Relaxed structures from a DFT study of interstitial O near the interface of amorphous HfO2 on monolayer MoS2

They can include metastable forms and reference structures, such as a clean host or a free molecule. Learned potentials proposed many of the starting structures, and made any amorphous part.

A periodic cell (H8Hf46Mo16O97S32), relaxed in r2SCAN+rVV10:
199
Lattice="12.6898 0 0 0 10.9897 0 0 0 19.6023" pbc="T T T"
O 0.975 7.422 0.09
S 12.248 10.023 1.446
S 1.133 1.76 1.505
S 4.302 1.761 1.485
S 7.474 1.762 1.491
S 10.656 1.778 1.523
S 2.709 4.489 1.495
S 5.897 4.476 1.499
S 9.072 4.472 1.534
S 12.228 4.481 1.511
S 7.473 7.229 1.464
S 10.644 7.216 1.462
S 4.303 7.258 1.471
S 2.724 10.02 1.471
S 5.877 10.026 1.488
S 9.062 10.026 1.452
S 1.099 7.292 1.573
Mo 9.055 0.843 3.043
Mo 2.743 6.327 3.027
Mo 5.886 6.334 3.028
Mo 9.054 6.332 3.042
Mo 1.134 9.13 3.037
Mo 4.303 9.088 3.033
Mo 7.465 9.073 2.999
Mo 10.66 9.072 2.985
Mo 2.725 0.846 3.053
Mo 5.888 0.847 3.051
Mo 12.236 0.83 3.053
Mo 1.132 3.583 3.072
Mo 4.303 3.582 3.05
Mo 7.474 3.58 3.07
Mo 10.657 3.585 3.104
Mo 12.205 6.319 3.053
S 9.059 9.956 4.514
S 1.129 1.738 4.611
S 7.469 1.744 4.624
S 10.633 1.716 4.637
S 4.307 1.758 4.614
S 2.734 4.506 4.613
S 5.88 4.518 4.605
S 9.051 4.518 4.637
S 12.248 4.508 4.646
S 1.143 7.26 4.566
S 4.313 7.26 4.591
S 7.462 7.263 4.58
S 10.625 7.27 4.582
S 2.735 10.008 4.61
S 5.899 9.987 4.591
S 12.22 9.974 4.564
H 8.996 10.038 6.696
H 11.267 7.317 7.038
O 2.514 1.884 7.211
H 9.079 3.308 7.171
O 12.119 2.475 7.34
O 11.958 10.567 7.307
H 6.361 5.319 7.413
O 12.167 7.389 7.38
O 9.216 10.687 7.372
O 6.783 6.188 7.531
Hf 10.776 1.101 7.574
O 1.644 4.638 7.617
O 3.696 6.504 7.605
O 5.375 3.755 7.767
O 4.35 9.668 7.817
O 9.007 2.697 7.925
O 1.948 9.643 7.971
Hf 3.135 0.381 8.322
O 5.206 0.967 8.256
Hf 3.648 4.617 8.266
Hf 1.098 2.725 8.351
O 11.062 4.863 8.357
Hf 0.011 9.163 8.427
O 7.611 8.869 8.468
Hf 0.149 5.692 8.575
Hf 3.303 8.09 8.639
Hf 6.63 2.469 8.655
Hf 6.017 10.092 8.855
O 1.349 7.377 9.061
O 7.539 0.56 9.247
O 1.088 0.986 9.312
Hf 7.253 6.93 9.253
O 9.16 6.312 9.427
O 10.75 8.735 9.416
Hf 9.144 9.949 9.413
O 10.514 0.608 9.458
O 3.033 3.076 9.568
O 7.519 4.28 9.553
Hf 9.652 4.28 9.625
O 5.345 7.965 9.569
O 0.653 4.136 9.922
O 3.739 5.444 10.142
O 3.215 0.04 10.327
O 12.237 6.426 10.444
O 0.497 9.565 10.374
O 5.992 2.422 10.519
O 11.174 3.074 10.587
O 3.106 8.162 10.773
O 8.484 8.424 10.843
O 5.839 10.452 10.789
Hf 10.262 7.235 10.942
O 8.608 2.54 11.014
O 6.555 6.107 11.083
Hf 1.216 0.384 11.209
Hf 0.941 7.792 11.194
Hf 10.361 1.455 11.337
Hf 4.67 6.842 11.305
O 8.921 10.821 11.316
Hf 7.147 0.952 11.431
Hf 2.963 3.888 11.432
O 10.306 5.223 11.39
Hf 6.894 4.048 11.554
Hf 12.248 4.555 11.648
Hf 4.082 10.061 11.875
O 1.552 5.342 11.971
O 1.841 2.179 12.088
O 11.697 8.135 12.132
O 12.099 0.639 12.209
O 4.922 4.152 12.254
O 5.294 8.477 12.486
O 2.124 10.115 12.513
Hf 8.312 9.185 12.759
O 6.908 2.333 13.039
O 8.259 4.568 13.029
O 9.335 7.281 12.98
O 4.598 0.506 13.055
O 3.803 6.438 13.129
O 1.552 7.769 13.065
O 7.198 10.773 13.188
O 9.868 1.585 13.313
O 12.37 3.466 13.37
O 10.013 9.723 13.51
O 2.84 3.906 13.671
O 12.261 6.048 13.692
Hf 1.844 5.967 14.022
Hf 1.383 2.473 14.141
Hf 11.111 7.836 14.055
Hf 11.244 0.241 14.152
O 6.092 5.829 14.168
Hf 8.605 2.916 14.285
Hf 5.086 7.618 14.333
Hf 4.704 4.342 14.423
Hf 8.125 6.176 14.39
O 7.251 8.203 14.381
Hf 1.657 9.312 14.426
Hf 5.962 0.777 14.455
O 12.302 9.469 14.571
O 1.764 0.402 14.683
O 3.625 8.976 14.845
O 4.857 2.392 15.134
O 10.079 6.085 15.137
Hf 11.638 4.679 15.213
O 12.51 1.646 15.344
O 1.008 4.429 15.322
O 3.532 5.722 15.449
O 1.417 7.403 15.438
O 7.587 1.693 15.536
O 10.254 3.176 15.474
O 7.89 4.428 15.515
O 5.779 10.204 15.683
O 10.236 0.439 15.814
O 9.926 8.618 15.871
O 2.343 2.458 16.098
O 5.346 7.691 16.343
O 12.052 6.401 16.521
O 7.918 6.818 16.467
O 5.364 4.393 16.601
Hf 7.181 8.789 16.566
Hf 1.353 0.583 16.726
O 1.71 9.542 16.686
Hf 3.987 9.382 16.852
Hf 11.301 1.967 17.041
Hf 4.311 2.318 17.104
Hf 10.222 7.024 17.11
O 11.926 3.944 17.179
O 8.139 10.441 17.171
O 3.42 0.4 17.308
Hf 1.32 3.835 17.284
Hf 7.255 4.975 17.325
O 12.133 0.012 17.398
Hf 3.88 5.854 17.429
Hf 0.894 7.601 17.355
Hf 10.312 10.078 17.357
Hf 7.823 1.462 17.501
O 1.769 5.756 17.764
O 3.184 7.781 17.791
O 5.884 1.449 17.935
O 11.611 8.407 17.901
O 0.634 2.07 18.025
O 3.345 3.834 18.071
O 5.761 9.274 18.148
O 9.814 1.176 18.206
O 7.884 3.349 18.157
O 9.239 5.563 18.225
O 8.973 8.408 18.258
O 5.736 6.043 18.516
H 5.967 10.133 18.548
H 9.622 4.759 18.594
H 5.881 6.932 18.868
H 8.796 8.193 19.179

A periodic cell (H8Hf46Mo16O97S32, charge -1, net moment 1 μB), relaxed in r2SCAN+rVV10:
199
Lattice="12.6898 0 0 0 10.9897 0 0 0 19.6023" pbc="T T T"
S 10.961 6.78 1.443
S 1.42 1.351 1.526
S 4.559 1.359 1.539
S 7.721 1.351 1.48
S 10.939 1.363 1.513
S 6.136 4.098 1.513
S 9.344 4.074 1.488
S 12.538 4.079 1.507
S 1.428 6.841 1.507
S 7.727 6.85 1.473
S 3.008 9.61 1.522
S 6.151 9.608 1.536
S 9.348 9.63 1.496
S 12.543 9.605 1.468
S 2.991 4.096 1.56
S 4.551 6.87 1.557
Mo 9.321 0.475 3.047
Mo 7.736 3.177 3.042
Mo 9.361 5.94 3.011
Mo 12.507 5.926 3.05
Mo 10.947 8.59 2.984
Mo 7.75 8.677 3.043
Mo 2.985 0.437 3.1
Mo 6.161 0.443 3.083
Mo 12.512 0.439 3.065
Mo 1.41 3.171 3.103
Mo 4.578 3.186 3.103
Mo 10.933 3.189 3.066
Mo 2.992 5.932 3.102
Mo 6.163 5.933 3.064
Mo 1.416 8.673 3.054
Mo 4.58 8.692 3.1
S 9.377 9.566 4.54
S 1.377 1.328 4.641
S 7.745 1.369 4.625
S 10.9 1.35 4.618
S 6.187 4.11 4.626
S 9.329 4.117 4.595
S 12.502 4.111 4.63
S 4.597 6.849 4.645
S 10.909 6.823 4.6
S 1.398 6.855 4.634
S 7.773 6.853 4.59
S 2.976 9.585 4.647
S 6.193 9.594 4.644
S 12.493 9.554 4.568
S 4.578 1.35 4.657
S 2.998 4.103 4.671
H 9.018 10.102 6.659
H 11.295 7.448 6.899
H 8.985 3.41 7.142
O 2.466 2.053 7.234
O 12.033 2.579 7.348
O 11.882 10.668 7.268
O 9.128 10.773 7.344
H 6.268 5.44 7.409
O 12.134 7.525 7.373
Hf 10.696 1.192 7.525
O 6.678 6.311 7.547
O 1.559 4.772 7.613
O 3.608 6.633 7.622
O 5.299 3.884 7.784
O 4.279 9.802 7.823
O 8.911 2.823 7.915
O 1.879 9.787 7.976
Hf 3.074 0.526 8.32
O 5.143 1.097 8.259
Hf 1.011 2.862 8.344
Hf 3.564 4.738 8.259
O 10.995 4.99 8.353
Hf 12.633 9.297 8.414
O 7.539 8.973 8.487
Hf 0.073 5.832 8.569
Hf 3.226 8.227 8.642
Hf 6.565 2.599 8.65
Hf 5.954 10.214 8.844
O 1.269 7.517 9.076
O 7.475 0.677 9.24
O 1.015 1.119 9.298
Hf 7.175 7.037 9.262
O 10.435 0.725 9.428
O 9.089 6.438 9.431
O 10.682 8.854 9.421
Hf 9.075 10.059 9.403
O 2.957 3.212 9.58
O 7.442 4.421 9.558
Hf 9.576 4.407 9.612
O 5.268 8.089 9.573
O 0.577 4.268 9.916
O 3.659 5.578 10.144
O 3.143 0.192 10.322
O 12.152 6.553 10.446
O 0.415 9.713 10.369
O 5.926 2.546 10.515
O 11.1 3.199 10.574
O 3.031 8.306 10.774
O 5.764 10.579 10.776
O 8.417 8.543 10.862
O 8.535 2.663 10.996
Hf 10.186 7.36 10.962
O 6.471 6.234 11.096
Hf 1.141 0.533 11.194
Hf 0.838 7.939 11.191
Hf 10.284 1.574 11.31
Hf 4.589 6.976 11.305
O 8.854 10.938 11.312
Hf 7.08 1.071 11.421
Hf 2.889 4.028 11.431
O 10.224 5.342 11.39
Hf 6.815 4.173 11.559
Hf 12.166 4.683 11.635
Hf 4.009 10.192 11.857
O 1.466 5.478 11.966
O 1.752 2.327 12.084
O 11.608 8.267 12.149
O 12.019 0.77 12.192
O 4.845 4.276 12.26
O 5.22 8.611 12.487
O 2.05 10.267 12.494
Hf 8.232 9.305 12.774
O 4.52 0.632 13.043
O 6.836 2.447 13.027
O 8.169 4.697 13.037
O 9.255 7.399 13.014
O 1.486 7.914 13.043
O 3.728 6.57 13.137
O 7.114 10.894 13.179
O 9.785 1.71 13.289
O 12.282 3.608 13.367
O 9.92 9.844 13.547
O 2.748 4.057 13.67
O 12.169 6.187 13.69
Hf 1.753 6.103 14
Hf 11.161 0.379 14.137
Hf 1.295 2.625 14.139
Hf 11.017 7.957 14.11
O 6.001 5.976 14.186
Hf 8.516 3.036 14.279
Hf 5.002 7.767 14.34
Hf 5.877 0.903 14.45
Hf 4.609 4.497 14.435
Hf 8.043 6.305 14.431
O 7.168 8.336 14.406
Hf 1.577 9.483 14.389
O 12.227 9.614 14.557
O 1.682 0.572 14.658
O 3.533 9.123 14.829
O 4.762 2.522 15.107
Hf 11.539 4.811 15.2
O 9.979 6.191 15.188
O 12.419 1.791 15.339
O 0.915 4.591 15.327
O 1.337 7.567 15.387
O 7.509 1.798 15.53
O 10.163 3.292 15.458
O 7.769 4.529 15.506
O 3.411 5.869 15.463
O 5.686 10.31 15.653
O 10.162 0.551 15.803
O 9.915 8.682 15.914
O 2.243 2.627 16.098
O 5.211 7.819 16.367
O 11.99 6.565 16.471
O 7.793 6.944 16.492
O 5.235 4.517 16.569
Hf 7.062 8.901 16.594
O 1.624 9.714 16.635
Hf 1.256 0.757 16.713
Hf 3.876 9.547 16.841
Hf 11.201 2.119 17.042
Hf 4.21 2.486 17.077
O 11.816 4.106 17.164
Hf 10.209 7.114 17.246
O 8.063 10.532 17.167
O 3.313 0.559 17.284
Hf 1.21 4.018 17.298
Hf 7.156 5.064 17.325
Hf 0.818 7.776 17.261
Hf 10.26 10.197 17.336
O 12.053 0.19 17.407
Hf 3.775 6.022 17.439
Hf 7.716 1.558 17.503
O 1.633 5.953 17.846
O 3.043 7.956 17.803
O 5.757 1.54 17.873
O 11.649 8.613 17.852
O 0.544 2.248 18.018
O 3.232 4.02 18.046
O 9.103 5.562 18.092
O 5.625 9.473 18.135
O 9.713 1.33 18.181
O 7.695 3.422 18.18
O 8.96 8.524 18.279
O 5.638 6.09 18.503
H 5.814 10.35 18.504
H 9.498 4.9 18.672
H 5.814 6.864 19.052
H 8.824 8.49 19.232
O 11.059 6.598 19.542

A periodic cell (H8Hf46Mo16O97S32, charge -2), relaxed in r2SCAN+rVV10:
199
Lattice="12.6898 0 0 0 10.9897 0 0 0 19.6023" pbc="T T T"
S 1.178 1.299 1.511
S 4.346 1.304 1.506
S 7.516 1.304 1.498
S 10.696 1.311 1.512
S 2.753 4.037 1.517
S 5.928 4.045 1.495
S 9.111 4.041 1.493
S 12.289 4.037 1.495
S 1.183 6.8 1.485
S 4.334 6.805 1.507
S 7.522 6.802 1.489
S 10.697 6.79 1.467
S 5.931 9.549 1.518
S 2.773 9.558 1.498
S 9.103 9.559 1.52
S 12.293 9.558 1.477
Mo 5.936 5.881 3.045
Mo 9.108 5.882 3.035
Mo 12.286 5.883 3.037
Mo 1.184 8.629 3.043
Mo 10.711 8.621 3.028
Mo 2.76 0.388 3.073
Mo 5.934 0.388 3.069
Mo 9.101 0.398 3.061
Mo 12.285 0.38 3.065
Mo 1.175 3.127 3.078
Mo 4.351 3.134 3.066
Mo 7.519 3.138 3.053
Mo 10.7 3.146 3.067
Mo 2.762 5.879 3.057
Mo 4.348 8.633 3.068
Mo 7.512 8.623 3.06
S 1.166 1.289 4.629
S 4.349 1.304 4.629
S 7.514 1.312 4.624
S 10.687 1.307 4.625
S 2.773 4.054 4.63
S 5.94 4.06 4.609
S 9.103 4.066 4.61
S 12.284 4.075 4.616
S 1.181 6.797 4.606
S 4.357 6.792 4.608
S 7.525 6.792 4.601
S 10.693 6.795 4.585
S 2.758 9.538 4.623
S 5.936 9.542 4.633
S 9.117 9.521 4.577
S 12.29 9.522 4.589
H 9.007 10.146 6.699
H 11.247 7.446 7.064
O 2.475 2.011 7.192
H 9.093 3.447 7.179
O 12.118 2.596 7.322
O 11.975 10.689 7.276
O 12.151 7.527 7.392
O 9.213 10.817 7.358
H 6.358 5.476 7.486
Hf 10.785 1.21 7.552
O 1.628 4.804 7.608
O 6.726 6.372 7.594
O 3.665 6.712 7.576
O 5.38 3.932 7.78
O 9.012 2.84 7.934
O 4.339 9.846 7.858
O 1.945 9.817 8.018
Hf 3.651 4.822 8.235
O 5.196 1.14 8.284
Hf 1.098 2.886 8.331
Hf 3.128 0.552 8.36
O 11.086 4.991 8.404
Hf 0.007 9.307 8.449
O 7.584 9.053 8.492
Hf 0.15 5.857 8.596
Hf 6.633 2.626 8.681
Hf 3.305 8.257 8.691
Hf 5.997 10.271 8.918
O 1.329 7.55 9.064
O 7.541 0.725 9.254
O 1.091 1.174 9.335
Hf 7.238 7.132 9.299
O 10.538 0.742 9.448
O 10.735 8.898 9.419
Hf 9.125 10.116 9.433
O 3.057 3.251 9.507
O 9.144 6.467 9.458
O 7.506 4.442 9.559
O 5.319 8.163 9.613
Hf 9.637 4.429 9.671
O 0.745 4.309 9.983
O 3.674 5.678 10.079
O 3.224 0.225 10.362
O 12.206 6.599 10.441
O 0.491 9.735 10.386
O 5.986 2.585 10.532
O 11.216 3.24 10.596
O 3.073 8.303 10.82
O 8.475 8.605 10.867
O 5.855 10.669 10.85
O 8.661 2.71 10.973
Hf 10.251 7.411 10.982
O 6.532 6.322 11.081
Hf 1.21 0.545 11.23
Hf 0.918 7.944 11.218
O 8.927 0.005 11.33
Hf 10.398 1.604 11.321
Hf 2.856 4.101 11.349
O 10.302 5.381 11.418
Hf 4.625 6.97 11.386
Hf 7.166 1.159 11.508
Hf 6.828 4.251 11.541
Hf 12.241 4.744 11.675
O 1.538 5.633 11.944
Hf 4.114 10.29 11.95
O 1.87 2.338 12.065
O 4.849 4.502 12.135
O 11.676 8.334 12.143
O 12.108 0.8 12.268
O 5.265 8.662 12.48
O 2.136 10.328 12.548
Hf 8.317 9.391 12.809
O 6.916 2.593 12.974
O 8.201 4.829 12.958
O 9.354 7.482 12.998
O 1.498 7.991 13.084
O 4.692 0.603 13.219
O 3.775 6.669 13.24
O 7.243 0.005 13.274
O 9.845 1.73 13.265
O 12.445 3.611 13.322
O 2.814 4.119 13.574
O 12.23 6.196 13.644
O 9.993 9.935 13.598
Hf 1.812 6.171 14.015
Hf 1.442 2.652 14.132
O 6.044 6.094 14.149
Hf 11.093 8.013 14.121
Hf 11.178 0.495 14.223
Hf 8.632 3.164 14.191
Hf 4.649 4.633 14.393
Hf 8.098 6.354 14.383
Hf 5.114 7.948 14.39
O 7.279 8.353 14.367
Hf 1.585 9.539 14.429
O 12.254 9.733 14.609
O 1.829 0.598 14.725
Hf 6.048 0.858 14.726
O 3.448 8.998 14.917
O 4.907 2.628 14.984
O 10.041 6.197 15.114
Hf 11.657 4.855 15.192
O 10.336 3.379 15.277
O 1.032 4.588 15.281
O 12.565 1.83 15.361
O 7.775 1.866 15.386
O 1.217 7.589 15.412
O 5.603 9.963 15.436
O 7.854 4.562 15.478
O 3.343 5.822 15.509
O 10.054 8.646 15.862
O 10.244 0.748 15.986
O 2.479 2.668 16.075
O 5.29 4.624 16.45
O 7.877 6.944 16.421
O 5.198 7.691 16.448
O 11.952 6.525 16.546
O 8.074 10.514 16.517
Hf 7.108 8.868 16.584
O 1.62 9.719 16.703
Hf 1.416 0.771 16.769
Hf 4.471 2.602 16.948
Hf 3.886 9.523 16.877
O 5.93 1.173 17.001
Hf 11.412 2.18 17.073
O 12.039 4.103 17.112
Hf 10.064 7.008 17.16
O 3.405 0.559 17.337
Hf 1.426 4.044 17.254
Hf 0.777 7.74 17.305
Hf 8.033 1.461 17.377
Hf 7.279 4.989 17.356
Hf 3.903 6.097 17.42
Hf 10.34 10.133 17.359
O 12.123 0.234 17.547
O 9.665 2.782 17.947
O 1.683 5.973 17.861
O 3.076 7.984 17.891
O 0.755 2.29 18.035
H 9.552 3.77 18.028
O 11.571 8.458 18.042
H 5.843 10.617 18.04
O 7.066 3.183 18.082
O 3.422 4.072 18.054
O 9.16 5.417 18.054
O 5.707 9.644 18.053
O 8.799 8.532 18.157
O 5.781 6.041 18.527
O 9.286 0.305 18.567
H 6.021 6.829 19.027
H 8.725 8.796 19.083

A periodic cell (H8Hf46Mo16O97S32, charge +1, net moment 1 μB), relaxed in r2SCAN+rVV10:
199
Lattice="12.6898 0 0 0 10.9897 0 0 0 19.6023" pbc="T T T"
O 0.981 7.403 0.109
S 1.125 1.754 1.514
S 4.291 1.754 1.494
S 7.463 1.756 1.497
S 10.646 1.767 1.527
S 2.701 4.484 1.507
S 5.884 4.472 1.505
S 9.059 4.467 1.537
S 12.222 4.476 1.519
S 4.29 7.246 1.484
S 7.462 7.22 1.471
S 10.638 7.209 1.471
S 2.711 10.007 1.486
S 5.863 10.012 1.498
S 9.055 10.014 1.459
S 12.242 10.009 1.456
S 1.093 7.279 1.588
Mo 9.045 0.836 3.042
Mo 2.736 6.315 3.045
Mo 5.876 6.325 3.036
Mo 9.043 6.325 3.045
Mo 4.291 9.075 3.044
Mo 7.455 9.066 3.003
Mo 10.651 9.064 2.993
Mo 2.713 0.838 3.062
Mo 5.877 0.839 3.054
Mo 12.226 0.823 3.057
Mo 1.123 3.575 3.082
Mo 4.295 3.574 3.058
Mo 7.463 3.574 3.07
Mo 10.645 3.578 3.102
Mo 12.192 6.308 3.064
Mo 1.123 9.121 3.054
S 9.048 9.953 4.516
S 1.121 1.73 4.615
S 4.3 1.748 4.617
S 7.462 1.738 4.621
S 10.622 1.713 4.634
S 2.725 4.493 4.621
S 5.875 4.509 4.61
S 9.04 4.51 4.635
S 12.232 4.494 4.649
S 1.131 7.248 4.572
S 4.309 7.249 4.602
S 7.455 7.255 4.585
S 10.612 7.261 4.587
S 2.727 10 4.618
S 5.892 9.98 4.594
S 12.205 9.971 4.569
H 9.014 10.024 6.714
H 11.226 7.311 7.102
O 2.509 1.885 7.188
H 9.098 3.312 7.176
O 12.122 2.472 7.312
O 11.95 10.563 7.282
H 6.369 5.32 7.418
O 12.15 7.391 7.371
O 9.214 10.698 7.368
O 6.794 6.191 7.518
Hf 10.777 1.103 7.588
O 1.644 4.644 7.603
O 3.694 6.51 7.592
O 5.376 3.76 7.756
O 4.35 9.675 7.807
O 9.02 2.692 7.92
O 1.946 9.652 7.956
O 5.207 0.972 8.247
Hf 3.136 0.388 8.317
Hf 1.094 2.732 8.339
Hf 3.65 4.623 8.263
O 11.062 4.867 8.347
Hf 0.01 9.167 8.419
O 7.614 8.874 8.462
Hf 0.15 5.698 8.571
Hf 3.302 8.098 8.629
Hf 6.631 2.472 8.655
Hf 6.018 10.096 8.85
O 1.344 7.389 9.046
O 7.541 0.564 9.245
Hf 7.257 6.934 9.247
O 1.084 0.992 9.299
O 9.162 6.315 9.423
O 10.75 8.734 9.407
Hf 9.145 9.95 9.417
O 10.53 0.599 9.466
O 7.523 4.28 9.545
O 3.029 3.075 9.551
Hf 9.655 4.283 9.623
O 5.346 7.969 9.558
O 0.648 4.138 9.905
O 3.744 5.441 10.136
O 3.211 0.044 10.32
O 12.244 6.429 10.442
O 0.493 9.573 10.364
O 5.992 2.426 10.516
O 11.177 3.073 10.58
O 3.105 8.164 10.761
O 8.487 8.427 10.841
O 5.837 10.457 10.783
Hf 10.265 7.236 10.939
O 8.61 2.543 11.015
O 6.555 6.109 11.074
Hf 1.214 0.39 11.199
Hf 0.942 7.803 11.186
Hf 10.362 1.459 11.342
Hf 4.671 6.849 11.296
O 8.924 10.825 11.317
Hf 7.147 0.954 11.43
Hf 2.974 3.882 11.428
O 10.312 5.224 11.385
Hf 6.898 4.051 11.551
Hf 12.254 4.554 11.643
Hf 4.082 10.067 11.87
O 1.559 5.329 11.965
O 1.842 2.182 12.08
O 11.699 8.142 12.128
O 12.102 0.642 12.214
O 4.928 4.148 12.254
O 5.291 8.48 12.482
O 2.12 10.117 12.503
Hf 8.315 9.187 12.758
O 6.911 2.334 13.04
O 8.261 4.57 13.03
O 9.338 7.283 12.979
O 4.596 0.511 13.053
O 3.809 6.436 13.122
O 1.557 7.768 13.057
O 7.195 10.772 13.184
O 9.871 1.587 13.317
O 12.371 3.467 13.368
O 10.014 9.726 13.516
O 2.846 3.904 13.667
O 12.265 6.05 13.686
Hf 1.85 5.965 14.012
Hf 11.116 7.839 14.05
Hf 1.387 2.474 14.136
Hf 11.248 0.242 14.152
O 6.097 5.829 14.17
Hf 8.607 2.918 14.284
Hf 5.087 7.617 14.329
Hf 5.963 0.78 14.45
Hf 4.71 4.342 14.418
Hf 8.129 6.178 14.39
O 7.254 8.206 14.381
Hf 1.662 9.316 14.417
O 12.307 9.47 14.572
O 1.77 0.405 14.679
O 3.629 8.979 14.842
O 4.864 2.396 15.137
O 10.083 6.088 15.137
Hf 11.643 4.681 15.206
O 12.516 1.647 15.348
O 1.013 4.431 15.318
O 3.538 5.724 15.445
O 1.422 7.405 15.43
O 7.59 1.693 15.536
O 10.258 3.176 15.477
O 7.897 4.429 15.52
O 5.784 10.209 15.686
O 10.242 0.444 15.824
O 9.927 8.623 15.879
O 2.349 2.461 16.099
O 5.349 7.693 16.344
O 12.057 6.404 16.518
O 7.921 6.822 16.473
O 5.368 4.396 16.608
Hf 7.184 8.794 16.56
Hf 1.36 0.586 16.721
O 1.715 9.545 16.681
Hf 3.99 9.386 16.848
Hf 11.306 1.973 17.04
Hf 4.316 2.321 17.105
Hf 10.225 7.022 17.107
O 11.932 3.948 17.179
O 8.145 10.442 17.188
O 3.425 0.404 17.311
Hf 1.325 3.84 17.28
Hf 7.256 4.979 17.326
Hf 0.903 7.603 17.341
O 12.137 0.016 17.403
Hf 3.886 5.859 17.424
Hf 10.316 10.076 17.36
Hf 7.826 1.465 17.499
O 1.775 5.761 17.762
O 3.187 7.786 17.795
O 5.89 1.449 17.945
O 11.622 8.406 17.903
O 0.639 2.074 18.029
O 3.348 3.837 18.077
O 9.819 1.184 18.218
O 7.881 3.352 18.17
O 9.247 5.564 18.237
O 5.764 9.285 18.151
O 8.989 8.406 18.27
O 5.739 6.056 18.527
H 5.972 10.159 18.517
H 9.633 4.743 18.562
H 5.88 6.966 18.826
H 8.81 8.173 19.185
